Simulation summary

reaction OH* → H* + O* on Mo/N-terminated β-Mo2N(001) / harmonic transition-state theory on optB88-vdW//rev-vdW-DF2 (remark: the same calculation in rev-vdW-DF2 missed its lab check on barriers) / log10 of the forward rate constant in s⁻¹ (200 °C) 6.2 / log10 of the forward rate constant in s⁻¹ (300 °C) 7.5 / log10 of the forward rate constant in s⁻¹ (400 °C) 8.3 / log10 of the backward rate constant in s⁻¹ (300 °C, per site at unit coverages) 3.1
low-density amorphous structure of InGaZnO4 at 5.24 grams per cubic centimetre, O atom (bonded to 1 In and 2 Ga at 1.88 to 2.10 Å), defect-free, quenched sample 5 / r2SCAN (remark: such values missed their lab check; a learned potential made the glass) / quadrupole coupling C_Q of ¹⁷O 3.04 MHz / field-gradient asymmetry η 0.47
amorphous Al2O3 with 7.2×10¹⁴ OH/cm², reaction O-H* + HfCp2Cl2 → O-Hf(C5H5)2Cl* + HCl (HfCp2Cl2 = dichlorobis(cyclopentadienyl)hafnium), 1.11 nm² cell, gas at 10 Pa / transition-state theory on rev-vdW-DF2//r2SCAN+rVV10 (remark: this method missed its lab check on sticking probabilities; no saddle was found; one patch of a glass that a learned potential made; the slab has a lower form; with estimated vibrations) / log10 of the net rate per site in s⁻¹, ignoring competing reactions (150 °C) 4.1 / log10 of the net rate per site in s⁻¹, ignoring competing reactions (250 °C) 4.1 / log10 of the net rate per site in s⁻¹, ignoring competing reactions (350 °C) 4.0 / log10 of the net rate per site in s⁻¹, ignoring competing reactions (450 °C) 3.9
freestanding (11-20)-oriented film of wurtzite AlN (P63mc, 10 cation layers thick), bare / one-shot HSE06 on r2SCAN+rVV10 orbitals and geometries (remark: not checked against measurements; the k-mesh can miss a band edge) / ionisation energy (mean of both faces) 6.70 eV / electron affinity (mean of both faces) 2.25 eV / calculated band gap (counting any surface states) 4.45 eV
gaseous PdBr2, name: palladium dibromide / binary-encounter-Bethe (BEB) theory on Hartree-Fock orbitals with an ωB97M-V threshold (remark: not checked against measurements; Hartree-Fock's electronic state may differ from DFT's) / total electron-impact ionization cross section at 10 eV 0.0354 Å² / total electron-impact ionization cross section at 12 eV 0.782 Å² / total electron-impact ionization cross section at 15 eV 2.68 Å² / total electron-impact ionization cross section at 20 eV 5.79 Å² / total electron-impact ionization cross section at 30 eV 9.54 Å² / total electron-impact ionization cross section at 50 eV 12.4 Å²
P21/c HfO2 with 3.12% of the cations replaced by Co, charge-balanced by O vacancies at 1.56% site concentration, stress-free, one quasi-random Hf31CoO63 cell / r2SCAN / mean static permittivity (at fixed strain) 17.4 / lowest principal static permittivity (at fixed strain) 14.6 / middle principal static permittivity (at fixed strain) 18.2 / highest principal static permittivity (at fixed strain) 19.5
methylated amorphous SiO2 as a model for SiOCH, with 2.8 Si–CH3 nm⁻² and 1.4 OH nm⁻², reaction O-H* + Ru(EtCp)2 → O-Ru(EtCp)* + EtCpH (Ru(EtCp)2 = bis(ethylcyclopentadienyl)ruthenium) at a full inhibitor layer of tris(dimethylamino)(methyl)silane (bound by SiMe(NMe2)3 + H* → SiC5H15N2* + C2H7N; 0.7 per nm²), 1.45 nm² cell, gas at 10 Pa / transition-state theory on optB88-vdW//r2SCAN+rVV10 (remark: not checked against measurements; one patch of a glass that a learned potential made; the slab may have a lower form; with estimated vibrations) / Arrhenius activation energy of the reaction from the adsorbed state (250 °C) 2.10 eV / log10 of the rate constant of the reaction from the adsorbed state in s⁻¹ (250 °C) -7.0 / log10 of the reverse rate constant in s⁻¹ (250 °C) 7.5 / Arrhenius activation energy of desorption of the gaseous product (250 °C) 1.47 eV / log10 of the rate constant of desorption of the gaseous product in s⁻¹ (250 °C) 5.1 / log10 of the reaction probability per collision (250 °C) -19.9
Cp adsorbed on Ir(111) / rev-vdW-DF2 / shortest bond from adsorbate C to surface Ir 2.13 Å / longest C-C bond length within the adsorbate 1.50 Å